Relaxed structures from a DFT study of interstitial H in amorphous In-Al oxide (In:Al = 2:1)

They can include metastable forms and reference structures, such as a clean host or a free molecule. Learned potentials proposed many of the starting structures, and made any amorphous part.

A periodic cell (Al20HIn40O90, charge +1), relaxed in r2SCAN:
151
Lattice="12.339 0 0 0 12.339 0 0 0 12.339" pbc="T T T"
O 8.724 2.679 0.037
Al 6.709 8.76 0.077
O 9.13 12.148 0.199
Al 9.823 1.341 0.644
O 2.044 4.4 0.635
In 0.51 2.862 0.672
Al 5.205 12.296 0.813
O 6.475 1.177 0.952
O 12.311 11.046 0.98
O 3.711 0.647 1.374
O 11.206 3.953 1.401
Al 3.888 8.416 1.417
In 9.034 4.428 1.503
In 11.73 5.964 1.508
O 2.805 7.017 1.462
O 7.594 8.211 1.48
O 4.453 3.799 1.734
O 2.725 9.684 1.655
O 11.942 8.213 1.814
In 2.017 11.695 1.768
O 5.898 11.115 1.91
O 7.094 5.104 2.038
In 9.673 8.381 1.951
In 7.952 12.016 1.984
O 1.17 1.36 2.056
O 9.788 6.293 2.279
O 9.597 1.179 2.374
O 9.534 10.433 2.484
In 2.915 5.244 2.698
Al 5.844 4.163 2.795
O 4.952 8.168 2.765
In 3.859 2.041 2.886
In 6.698 7.067 2.939
In 11.424 11.243 2.925
O 0.838 5.714 3
In 1.335 8.473 2.969
O 1.071 10.667 3.527
O 5.815 2.587 3.608
O 9.071 3.863 3.627
O 4.993 5.446 3.698
O 2.674 3.47 3.978
In 5.624 10.917 3.965
O 3.042 0.536 4.119
In 10.229 2.213 4.111
O 2.791 7.305 4.103
O 7.619 11.894 4.05
In 1.114 1.655 4.157
O 12.053 3.189 4.187
O 9.769 8.136 4.203
O 11.629 0.484 4.266
O 6.873 9.205 4.268
Al 0.163 4.833 4.352
In 9.337 5.848 4.364
Al 4.228 8.294 4.364
In 8.757 10.155 4.533
O 3.797 9.965 4.579
O 7.437 6.536 4.822
O 11.244 5.845 5.022
O 0.527 8.403 5.002
O 10.838 10.327 5.084
Al 11.114 8.495 5.329
O 5.271 0.058 5.492
In 6.349 2.028 5.511
In 1.824 10.334 5.501
In 5.518 5.605 5.745
O 1.138 4.982 5.82
O 4.992 7.657 5.794
Al 3.497 0.688 5.853
O 6.808 3.981 6.021
In 2.052 6.917 5.998
O 1.852 1.585 6.175
In 6.943 8.341 6.199
In 11.228 12.08 6.248
O 10.355 1.659 6.294
In 2.642 3.532 6.295
O 4.391 2.163 6.549
O 8.521 9.604 6.628
O 3.627 5.417 6.695
O 7.515 0.741 6.766
O 10.836 7.677 6.89
O 2.48 8.825 6.913
O 3.136 11.622 6.912
Al 6.181 11.881 6.944
O 9.872 4.436 6.971
O 5.965 10.146 7.028
In 11.736 5.587 7.128
O 0.625 11.219 7.069
O 6.974 6.539 7.425
Al 10.554 2.874 7.539
In 7.947 4.609 7.601
In 4.114 9.799 7.822
O 1.09 6.787 7.881
O 12.138 3.527 7.963
O 10.462 11.063 7.973
H 6.338 6.4 8.191
Al 8.997 10.127 8.202
Al 1.924 11.892 8.306
O 5.65 0.149 8.516
O 2.863 3.485 8.55
Al 10.938 7.996 8.582
Al 1.696 8.45 8.57
In 7.813 1.247 8.768
In 4.509 2.012 8.761
O 6.455 3.095 8.764
In 3.178 5.573 8.843
O 12.335 9.025 8.893
Al 11.897 10.777 8.941
O 9.527 2.46 8.955
O 2.327 10.221 9.078
O 5.426 5.663 9.231
O 3.241 7.642 9.203
O 9.451 8.719 9.244
O 2.968 0.618 9.289
O 8.167 11.212 9.312
O 0.423 12.282 9.303
O 10.936 6.436 9.429
In 1.038 3.111 9.606
O 8.145 5.014 9.675
O 4.975 9.614 9.779
Al 6.468 4.427 9.973
O 1.425 5.294 10.117
In 6.228 11.352 10.263
In 5.061 7.46 10.386
Al 12.058 5.613 10.519
O 7.143 1.013 10.666
In 9.635 3.728 10.689
O 11.682 3.917 10.739
O 11.304 10.659 10.713
In 9.009 7.046 10.789
O 4.206 2.185 10.963
Al 3.045 0.828 11.081
O 7.037 7.593 11.099
In 3.206 10.078 11.066
In 9.235 10.548 11.235
O 1.514 1.92 11.268
O 3.93 5.832 11.276
In 0.111 0.011 11.444
O 1.724 8.611 11.427
O 4.595 11.824 11.531
O 6.28 3.755 11.571
O 7.237 10.3 11.821
O 2.107 11.76 11.805
In 2.072 6.48 11.91
O 12.273 6.632 11.943
Al 6.996 2.161 11.954
O 9.543 5.427 11.951
In 4.036 3.901 12.061
O 9.966 8.649 12.102
O 11.333 1.537 12.199
In 12.146 9.114 12.181
O 4.889 8.614 12.328

A periodic cell (Al20HIn40O90, charge +1), relaxed in HSE06:
151
Lattice="12.339 0 0 0 12.339 0 0 0 12.339" pbc="T T T"
O 8.729 2.689 0.012
Al 6.708 8.746 0.083
O 9.117 12.154 0.229
Al 9.811 1.353 0.648
O 2.053 4.368 0.626
In 0.513 2.847 0.685
Al 5.216 12.291 0.813
O 6.471 1.188 0.942
O 12.33 11.041 0.998
O 3.727 0.607 1.417
O 11.22 3.975 1.368
O 2.842 6.965 1.437
Al 3.882 8.388 1.417
In 9.054 4.442 1.488
In 11.754 5.971 1.522
O 7.597 8.19 1.483
O 4.463 3.771 1.727
O 2.723 9.654 1.689
O 11.96 8.215 1.826
In 2.028 11.682 1.77
O 5.932 11.146 1.934
O 7.103 5.079 2.034
In 9.673 8.394 1.956
In 7.958 12.048 2.017
O 1.193 1.355 2.057
O 9.808 6.31 2.254
O 9.561 1.228 2.376
O 9.559 10.436 2.503
In 2.912 5.207 2.664
Al 5.847 4.147 2.788
O 4.963 8.159 2.757
In 3.871 2.027 2.897
In 6.688 7.036 2.921
In 11.442 11.23 2.944
O 0.853 5.694 2.998
In 1.332 8.502 2.989
O 1.084 10.678 3.54
O 5.812 2.589 3.632
O 9.118 3.892 3.609
O 4.997 5.435 3.679
O 2.691 3.468 3.966
In 5.648 10.928 3.979
O 3.038 0.547 4.133
In 10.242 2.228 4.104
O 2.782 7.341 4.099
O 7.643 11.881 4.069
In 1.118 1.644 4.154
O 12.072 3.179 4.166
O 9.795 8.14 4.203
O 11.623 0.484 4.258
Al 0.176 4.82 4.349
In 9.358 5.875 4.332
Al 4.233 8.309 4.348
O 6.881 9.221 4.277
In 8.764 10.15 4.543
O 3.818 9.979 4.575
O 7.453 6.538 4.793
O 11.249 5.817 5.019
O 0.53 8.422 5.011
O 10.831 10.335 5.099
Al 11.122 8.512 5.342
O 5.271 0.071 5.494
In 6.315 2.055 5.545
In 1.849 10.336 5.504
In 5.507 5.613 5.718
O 1.148 4.984 5.814
O 5.003 7.65 5.76
Al 3.489 0.697 5.86
In 2.061 6.919 5.987
O 6.781 4.002 6.054
O 1.853 1.606 6.165
In 6.93 8.355 6.188
O 10.368 1.661 6.286
In 2.642 3.538 6.29
In 11.232 12.082 6.254
O 4.377 2.163 6.564
O 8.513 9.595 6.64
O 3.627 5.42 6.69
O 7.482 0.772 6.784
O 10.846 7.668 6.887
O 2.511 8.824 6.911
O 3.14 11.627 6.916
O 9.874 4.44 6.981
O 5.953 10.157 7.025
O 0.642 11.244 7.026
Al 6.167 11.894 6.951
In 11.744 5.579 7.112
O 6.964 6.564 7.411
Al 10.542 2.874 7.538
In 7.96 4.671 7.573
O 1.08 6.8 7.849
In 4.114 9.832 7.832
O 12.125 3.531 7.958
O 10.47 11.042 7.975
H 6.332 6.417 8.173
Al 9.002 10.108 8.214
Al 1.904 11.876 8.297
O 5.637 0.135 8.532
O 2.848 3.496 8.549
Al 1.704 8.442 8.549
Al 10.956 7.983 8.577
In 7.771 1.292 8.771
In 4.478 2 8.768
O 6.389 3.068 8.765
In 3.185 5.57 8.844
O 9.51 2.455 8.945
O 0.006 9.022 8.899
Al 11.869 10.755 8.986
O 2.331 10.212 9.07
O 5.428 5.68 9.219
O 3.213 7.622 9.232
O 9.47 8.697 9.243
O 2.945 0.61 9.278
O 8.173 11.172 9.338
O 0.416 12.239 9.312
O 10.937 6.441 9.443
In 1.021 3.147 9.604
O 8.118 4.975 9.638
O 4.961 9.602 9.782
Al 6.445 4.412 9.944
O 1.405 5.303 10.109
In 6.231 11.338 10.269
In 5.058 7.452 10.395
Al 12.043 5.612 10.535
O 7.153 0.999 10.665
In 9.612 3.747 10.66
O 11.653 3.92 10.718
O 11.29 10.659 10.745
In 9.024 7.09 10.81
O 4.165 2.178 10.965
Al 3.004 0.835 11.061
O 7.04 7.591 11.097
In 3.199 10.085 11.051
O 1.475 1.918 11.239
O 3.917 5.802 11.245
In 9.221 10.569 11.259
In 0.109 0.009 11.45
O 6.265 3.739 11.544
O 1.732 8.629 11.475
O 4.601 11.8 11.539
O 7.232 10.284 11.824
O 2.105 11.766 11.806
Al 7 2.158 11.942
O 9.512 5.436 11.918
In 2.078 6.481 11.891
O 12.288 6.621 11.958
In 4.041 3.891 12.062
O 9.974 8.668 12.12
O 11.342 1.511 12.24
In 12.156 9.125 12.212
O 4.891 8.589 12.333

A periodic cell (Al20In40O90), relaxed in r2SCAN:
150
Lattice="12.339 0 0 0 12.339 0 0 0 12.339" pbc="T T T"
O 8.753 2.684 0.034
Al 6.655 8.796 0.056
O 9.144 12.156 0.204
Al 9.844 1.346 0.646
In 0.521 2.89 0.64
O 2.06 4.433 0.64
Al 5.208 12.313 0.796
O 6.497 1.174 0.952
O 12.306 11.053 0.964
O 3.715 0.709 1.317
O 11.207 3.98 1.358
O 7.563 8.233 1.45
Al 3.855 8.452 1.382
In 9.025 4.445 1.47
In 11.75 5.984 1.476
O 2.662 7.129 1.509
O 2.731 9.747 1.648
O 4.476 3.841 1.747
O 11.921 8.229 1.785
In 2.029 11.725 1.752
In 9.654 8.391 1.909
O 5.874 11.142 1.918
O 1.134 1.351 2.018
In 7.948 12.012 1.974
O 7.101 5.14 2.052
O 9.795 6.307 2.229
O 9.612 1.166 2.374
O 9.532 10.432 2.466
In 2.907 5.281 2.673
O 4.916 8.181 2.728
Al 5.845 4.226 2.835
In 3.902 2.073 2.866
In 6.678 7.115 2.946
In 1.334 8.49 2.923
In 11.415 11.259 2.906
O 0.817 5.714 2.996
O 1.057 10.681 3.517
O 5.83 2.642 3.64
O 9.076 3.864 3.59
O 4.987 5.497 3.741
O 2.66 3.478 3.939
In 5.626 10.926 3.976
O 7.63 11.87 4.039
O 3.06 0.55 4.058
In 1.11 1.652 4.104
In 10.214 2.211 4.112
O 2.769 7.322 4.091
O 12.043 3.18 4.151
O 9.781 8.142 4.171
O 11.621 0.486 4.266
Al 0.132 4.827 4.331
In 9.324 5.863 4.303
Al 4.201 8.317 4.333
O 6.86 9.189 4.257
In 8.752 10.137 4.517
O 3.77 9.991 4.553
O 7.45 6.546 4.796
O 11.208 5.819 5.012
O 0.521 8.411 4.979
O 10.838 10.333 5.073
Al 11.111 8.508 5.31
O 5.271 0.101 5.462
In 1.806 10.328 5.491
In 6.331 2.139 5.573
Al 3.495 0.688 5.806
O 1.101 4.981 5.802
In 5.514 5.705 5.839
O 4.942 7.739 5.783
In 2.014 6.931 5.962
O 1.838 1.564 6.109
O 6.804 4.068 6.105
In 2.616 3.524 6.223
In 6.939 8.349 6.228
In 11.223 12.085 6.246
O 10.337 1.668 6.291
O 4.358 2.176 6.521
O 3.573 5.427 6.63
O 8.537 9.623 6.606
O 7.508 0.791 6.746
O 10.861 7.678 6.868
O 2.472 8.818 6.92
O 3.133 11.631 6.888
Al 6.184 11.927 6.91
O 9.85 4.461 7.018
O 5.973 10.197 6.959
In 11.725 5.564 7.119
O 0.623 11.211 7.069
In 7.963 5 7.549
O 6.826 6.685 7.459
Al 10.498 2.879 7.552
In 4.14 9.8 7.766
O 1.111 6.761 7.881
O 12.103 3.506 7.953
O 10.47 11.046 7.967
Al 9.011 10.096 8.191
Al 1.941 11.877 8.305
O 5.647 0.153 8.494
O 2.767 3.444 8.453
Al 10.972 7.972 8.564
Al 1.723 8.449 8.586
In 7.76 1.324 8.748
In 4.456 2.027 8.743
In 3.083 5.546 8.72
O 6.372 3.004 8.754
O 0.015 9.016 8.89
Al 11.907 10.772 8.931
O 9.544 2.421 8.992
O 2.358 10.215 9.067
O 9.469 8.663 9.21
O 2.969 0.614 9.296
O 3.207 7.586 9.264
O 8.174 11.146 9.318
O 0.436 12.274 9.295
O 5.146 5.416 9.383
O 10.994 6.393 9.37
In 1.014 3.058 9.579
O 8.072 5.002 9.655
O 4.995 9.586 9.717
Al 6.415 4.337 9.919
O 1.496 5.264 10.159
In 6.232 11.34 10.221
In 5.091 7.362 10.298
Al 12.106 5.604 10.498
O 7.186 0.981 10.666
In 9.628 3.75 10.655
O 11.693 3.921 10.723
O 11.3 10.662 10.697
In 8.969 7.071 10.77
O 4.145 2.266 10.945
Al 3.059 0.848 11.097
O 7.007 7.629 11.082
In 3.258 10.071 11.057
In 9.22 10.575 11.223
O 1.493 1.903 11.257
In 0.126 0.01 11.441
O 1.72 8.647 11.412
O 4.615 11.863 11.5
O 6.327 3.716 11.559
O 4.105 6.045 11.701
O 7.221 10.335 11.831
O 2.128 11.757 11.794
Al 7.039 2.137 11.948
O 9.526 5.446 11.904
In 2.114 6.531 11.889
O 12.292 6.645 11.906
In 4.122 3.999 12.049
O 9.948 8.661 12.069
O 11.345 1.539 12.191
In 12.142 9.128 12.157
O 4.839 8.734 12.297

A periodic cell (Al20HIn40O90, charge -1), relaxed in r2SCAN:
151
Lattice="12.339 0 0 0 12.339 0 0 0 12.339" pbc="T T T"
O 8.702 2.669 0.071
O 9.102 12.135 0.233
Al 9.803 1.337 0.659
In 0.471 2.825 0.724
O 2.017 4.314 0.698
Al 5.194 12.27 0.817
O 6.445 1.178 0.974
O 12.29 11.002 0.984
O 7.54 8.2 1.349
O 3.696 0.612 1.403
O 11.152 3.953 1.419
O 2.868 6.91 1.42
Al 3.829 8.386 1.4
In 8.984 4.441 1.548
In 11.675 5.963 1.534
O 4.508 3.703 1.731
O 2.602 9.581 1.707
O 11.889 8.198 1.82
In 2.015 11.637 1.778
In 9.624 8.397 1.943
O 1.034 1.235 2.045
O 5.892 11.144 1.964
In 7.929 12.025 2.017
O 7.04 5.141 2.058
O 9.725 6.314 2.326
O 9.606 1.178 2.4
O 9.53 10.444 2.483
In 2.847 5.157 2.664
Al 5.802 4.214 2.843
O 4.89 8.202 2.761
In 3.967 2 2.948
In 6.653 7.155 2.872
In 11.401 11.332 2.909
O 0.791 5.741 3.023
In 1.244 8.461 3.014
O 1.023 10.7 3.541
O 9.02 3.898 3.694
O 4.834 5.431 3.701
O 5.839 2.706 3.779
O 2.631 3.398 3.929
In 5.631 10.953 4.039
O 3.02 0.532 4.11
In 1.115 1.682 4.115
O 12.029 3.203 4.14
O 2.721 7.343 4.119
O 7.633 11.906 4.081
In 10.193 2.243 4.165
O 9.746 8.174 4.231
O 6.895 9.22 4.199
O 11.601 0.527 4.301
Al 4.153 8.331 4.35
Al 0.096 4.851 4.363
In 9.222 5.926 4.463
In 8.768 10.194 4.54
O 3.766 10.014 4.574
O 7.222 6.563 4.746
O 0.483 8.427 5.018
O 11.169 5.812 5.058
O 10.843 10.374 5.095
Al 11.087 8.555 5.365
O 5.257 0.21 5.452
In 1.783 10.362 5.495
In 5.358 5.67 5.747
Al 3.488 0.735 5.84
In 6.314 2.327 5.766
O 1.082 4.984 5.824
O 4.907 7.717 5.796
In 2.036 6.918 6.037
O 1.818 1.581 6.146
In 6.926 8.398 6.154
O 6.775 4.277 6.315
In 11.243 12.118 6.277
O 10.351 1.687 6.356
In 2.51 3.524 6.429
H 8.947 6.508 6.373
O 4.318 2.226 6.597
O 8.511 9.712 6.608
O 3.518 5.413 6.739
O 7.5 0.868 6.759
O 5.923 10.264 6.756
O 10.899 7.769 6.936
O 2.456 8.859 6.894
O 3.123 11.669 6.901
Al 6.193 11.986 6.861
In 11.715 5.583 7.148
O 0.634 11.233 7.089
O 9.967 4.418 7.321
In 8.102 5.415 7.525
Al 10.59 2.822 7.687
In 4.139 9.879 7.689
O 6.899 7.216 7.841
O 1.033 6.822 7.898
O 12.251 3.374 7.975
O 10.489 11.084 7.989
Al 9.022 10.143 8.189
Al 1.939 11.858 8.337
O 5.624 0.085 8.469
O 2.836 3.423 8.633
Al 10.999 8.034 8.629
Al 1.759 8.443 8.581
In 7.851 1.252 8.79
In 4.482 1.95 8.823
O 6.389 2.856 8.78
In 3.227 5.5 8.989
O 0.057 9.057 8.957
Al 11.89 10.782 8.99
O 9.646 2.279 9.117
O 5.372 5.399 9.091
O 3.343 7.61 9.107
O 2.42 10.197 9.075
O 2.974 0.563 9.337
O 9.504 8.779 9.266
O 8.189 11.234 9.287
O 0.457 12.245 9.351
O 10.901 6.5 9.52
In 5.57 7.468 9.47
O 8.113 4.976 9.605
O 5.106 9.603 9.589
In 1.014 3.074 9.692
Al 6.474 4.276 9.826
O 1.351 5.281 10.103
In 6.242 11.357 10.219
Al 12.019 5.61 10.564
O 7.167 0.946 10.698
In 9.572 3.733 10.681
O 11.286 10.665 10.745
O 11.625 3.92 10.764
In 9.01 7.076 10.82
O 7.001 7.563 11.001
In 3.337 9.925 11.031
Al 3.047 0.731 11.133
O 4.218 2.068 11.054
O 3.861 5.644 11.148
In 9.219 10.549 11.236
O 1.507 1.844 11.326
O 1.735 8.551 11.38
O 6.312 3.701 11.489
O 4.614 11.749 11.536
In 0.136 12.318 11.497
O 7.217 10.255 11.756
O 2.132 11.639 11.823
In 2.117 6.434 11.874
Al 6.986 2.126 11.951
O 9.479 5.424 11.967
O 12.291 6.606 11.992
In 4.086 3.838 12.06
O 9.971 8.642 12.11
O 11.318 1.506 12.219
In 12.173 9.08 12.183
O 4.788 8.747 12.322
Al 6.587 8.722 12.288

A periodic cell (Al20HIn40O90, charge -1), relaxed in HSE06:
151
Lattice="12.339 0 0 0 12.339 0 0 0 12.339" pbc="T T T"
O 8.707 2.681 0.036
O 9.093 12.144 0.254
Al 9.791 1.353 0.657
In 0.474 2.81 0.744
O 2.019 4.276 0.699
Al 5.206 12.262 0.813
O 6.447 1.18 0.958
O 12.307 11.001 1.005
O 3.716 0.573 1.44
O 11.165 3.972 1.395
O 2.901 6.872 1.401
O 7.537 8.181 1.35
Al 3.825 8.366 1.402
In 9.003 4.452 1.532
In 11.693 5.97 1.56
O 4.515 3.672 1.72
O 2.604 9.563 1.728
O 11.904 8.204 1.84
In 2.025 11.629 1.779
O 1.074 1.239 2.048
O 7.046 5.109 2.047
In 9.617 8.407 1.956
O 5.928 11.167 1.977
In 7.937 12.063 2.044
O 9.738 6.328 2.308
O 9.555 1.241 2.393
O 9.548 10.447 2.502
In 2.847 5.119 2.628
Al 5.803 4.189 2.829
In 6.635 7.11 2.844
O 4.899 8.189 2.754
In 11.422 11.291 2.94
In 3.962 1.988 2.952
O 0.812 5.726 3.023
In 1.245 8.483 3.04
O 1.044 10.702 3.554
O 9.059 3.922 3.675
O 4.838 5.416 3.673
O 5.828 2.697 3.788
O 2.635 3.393 3.903
In 5.648 10.963 4.04
O 3.017 0.541 4.125
In 1.121 1.679 4.114
In 10.205 2.258 4.148
O 12.044 3.197 4.126
O 2.717 7.381 4.127
O 7.65 11.902 4.094
O 9.759 8.178 4.234
O 6.892 9.238 4.221
O 11.594 0.525 4.28
Al 4.167 8.345 4.341
Al 0.117 4.841 4.362
In 9.236 5.935 4.443
O 3.789 10.026 4.57
In 8.765 10.191 4.55
O 7.236 6.566 4.711
O 11.18 5.798 5.041
O 0.48 8.446 5.03
O 10.834 10.383 5.103
Al 11.087 8.568 5.376
O 5.254 0.207 5.457
In 1.81 10.362 5.5
In 5.358 5.668 5.708
Al 3.481 0.741 5.846
In 6.287 2.331 5.777
O 1.093 4.985 5.825
O 4.919 7.699 5.77
In 2.063 6.915 6.037
O 1.822 1.603 6.136
In 6.918 8.405 6.153
O 10.362 1.694 6.338
O 6.753 4.28 6.313
H 8.938 6.489 6.35
In 11.25 12.126 6.274
In 2.506 3.527 6.45
O 4.309 2.22 6.609
O 8.506 9.713 6.617
O 3.528 5.407 6.73
O 7.468 0.886 6.776
O 5.918 10.263 6.779
O 10.889 7.763 6.937
O 2.486 8.86 6.891
O 3.125 11.673 6.907
Al 6.177 11.988 6.872
O 0.65 11.261 7.046
In 11.718 5.595 7.118
O 9.988 4.438 7.336
In 8.099 5.409 7.509
Al 10.592 2.828 7.678
In 4.138 9.91 7.711
O 6.902 7.213 7.823
O 1.015 6.84 7.863
O 12.255 3.352 7.969
O 10.5 11.084 7.987
Al 9.028 10.148 8.193
Al 1.918 11.842 8.331
O 5.608 0.069 8.482
O 2.826 3.436 8.641
Al 11.005 8.034 8.629
Al 1.764 8.439 8.559
In 7.829 1.274 8.79
In 4.456 1.932 8.826
O 6.339 2.845 8.778
In 3.237 5.498 9.002
O 0.063 9.06 8.954
Al 11.861 10.765 9.031
O 9.624 2.288 9.091
O 5.368 5.423 9.114
O 3.325 7.595 9.116
O 2.425 10.189 9.077
O 2.95 0.558 9.324
O 9.52 8.793 9.27
O 8.197 11.229 9.3
O 0.451 12.206 9.36
In 5.597 7.478 9.453
O 8.088 4.929 9.563
O 10.888 6.532 9.56
O 5.102 9.588 9.594
In 0.996 3.111 9.694
Al 6.452 4.265 9.814
O 1.326 5.302 10.095
In 6.245 11.348 10.221
In 9.548 3.756 10.646
Al 11.999 5.619 10.584
O 7.166 0.941 10.687
O 11.592 3.931 10.735
O 11.275 10.668 10.776
In 9.038 7.126 10.857
O 7.018 7.573 10.992
In 3.338 9.921 11.036
Al 3.01 0.733 11.111
O 4.184 2.053 11.051
O 3.822 5.595 11.146
O 1.476 1.848 11.301
In 9.211 10.571 11.254
O 1.737 8.564 11.426
O 6.292 3.681 11.472
O 4.618 11.725 11.54
In 0.135 12.318 11.504
O 7.22 10.242 11.748
O 2.129 11.648 11.828
Al 6.992 2.123 11.938
O 9.449 5.431 11.942
In 2.114 6.439 11.866
O 12.301 6.594 12.019
In 4.079 3.812 12.061
O 9.981 8.667 12.136
In 12.184 9.093 12.223
O 11.328 1.487 12.258
O 4.787 8.741 12.329
Al 6.586 8.716 12.29

A periodic cell (Al20HIn40O90, charge +1), relaxed in r2SCAN:
151
Lattice="12.339 0 0 0 12.339 0 0 0 12.339" pbc="T T T"
O 8.698 2.666 0.107
O 9.075 12.155 0.227
Al 9.81 1.326 0.675
In 0.463 2.836 0.673
O 2 4.341 0.683
Al 5.169 12.243 0.816
O 6.44 1.131 0.998
O 12.29 11.036 0.959
O 3.687 0.642 1.375
O 11.167 3.953 1.395
O 2.843 6.947 1.397
O 7.551 8.169 1.403
Al 3.88 8.387 1.404
In 9.003 4.477 1.478
In 11.742 5.951 1.462
O 2.67 9.618 1.671
O 4.482 3.78 1.756
O 11.935 8.19 1.764
In 2.005 11.664 1.76
In 9.648 8.386 1.879
O 1.033 1.276 2.033
O 5.842 11.098 1.962
In 7.899 11.957 1.978
O 7.102 5.198 2.127
O 9.805 6.302 2.277
O 9.712 1.065 2.415
O 9.519 10.431 2.443
In 2.845 5.207 2.664
Al 5.83 4.248 2.828
O 4.902 8.171 2.794
In 11.361 11.434 2.846
In 3.969 2.022 2.921
In 1.296 8.482 2.945
O 0.777 5.762 3.039
In 6.709 7.183 3.01
O 1.01 10.693 3.493
O 9.049 3.865 3.623
O 5.855 2.708 3.717
O 4.917 5.491 3.713
O 2.674 3.456 3.962
In 5.606 10.923 4.024
O 3.029 0.553 4.092
In 1.126 1.721 4.106
In 10.223 2.232 4.128
O 2.712 7.308 4.141
O 9.752 8.165 4.141
O 7.601 11.868 4.055
O 12.031 3.246 4.189
O 6.897 9.17 4.22
O 11.662 0.548 4.314
In 9.303 5.857 4.333
Al 0.088 4.896 4.389
Al 4.146 8.287 4.375
In 8.754 10.179 4.494
O 3.772 9.973 4.615
O 7.428 6.542 4.941
O 0.495 8.437 4.969
O 10.814 10.417 5.016
O 11.163 5.863 5.157
Al 11.12 8.63 5.162
O 5.259 0.182 5.444
In 1.788 10.403 5.451
In 6.322 2.249 5.667
Al 3.487 0.743 5.826
In 5.304 5.642 5.754
O 4.952 7.696 5.82
O 1.072 4.997 5.868
O 1.836 1.615 6.136
In 1.897 6.971 6.052
In 6.929 8.382 6.189
O 10.254 1.683 6.287
In 2.585 3.549 6.335
O 6.68 4.214 6.281
In 11.237 12.14 6.255
O 4.351 2.223 6.567
O 8.594 9.58 6.639
O 7.487 0.864 6.766
O 3.466 5.479 6.761
O 10.601 8.028 6.796
H 9.685 8.454 6.799
O 5.971 10.25 6.777
O 2.415 8.857 6.902
O 3.139 11.671 6.882
Al 6.185 11.98 6.869
O 0.647 11.273 7.018
O 9.729 4.458 7.129
In 11.691 5.356 7.204
Al 10.374 2.833 7.599
In 7.864 5.218 7.644
In 4.14 9.882 7.653
O 0.53 7.056 7.767
O 7.121 7.168 7.864
O 12.029 3.386 7.965
O 10.462 11.137 7.966
Al 9.071 10.099 8.241
Al 1.924 11.868 8.303
O 5.646 0.081 8.49
Al 11.252 7.931 8.493
O 2.806 3.41 8.564
Al 1.771 8.557 8.628
In 7.752 1.274 8.806
In 4.461 1.95 8.797
O 6.342 2.908 8.842
In 3.295 5.454 8.992
O 0.088 9.16 8.969
Al 11.817 10.831 9.024
O 9.536 2.327 9.074
O 5.458 5.441 9.086
O 3.235 7.559 9.074
O 2.481 10.237 9.071
O 9.686 8.698 9.187
O 2.953 0.584 9.299
O 8.184 11.121 9.341
O 0.444 12.262 9.317
O 10.901 6.392 9.392
In 5.658 7.486 9.475
O 5.126 9.54 9.545
In 0.986 3.063 9.607
O 8.1 4.911 9.7
O 1.328 5.306 9.929
Al 6.446 4.272 9.966
In 6.251 11.311 10.241
Al 12.027 5.584 10.508
O 7.158 0.924 10.722
In 9.612 3.695 10.715
In 9.101 7.096 10.707
O 11.671 3.888 10.759
O 11.248 10.719 10.755
O 4.206 2.063 11.033
O 7.089 7.581 10.989
Al 3.018 0.746 11.094
O 3.845 5.579 11.111
In 3.349 9.941 11.063
O 1.494 1.869 11.276
O 1.733 8.582 11.323
In 9.201 10.553 11.277
In 0.131 0.009 11.477
O 4.61 11.713 11.526
O 6.273 3.679 11.601
In 2.141 6.48 11.802
O 7.205 10.251 11.829
O 2.122 11.664 11.803
O 9.565 5.453 11.916
O 12.328 6.603 11.909
Al 6.981 2.096 11.99
In 4.003 3.791 12.093
O 9.992 8.649 12.075
O 11.291 1.523 12.18
In 12.176 9.118 12.152
O 4.823 8.689 12.303
Al 6.628 8.679 12.32
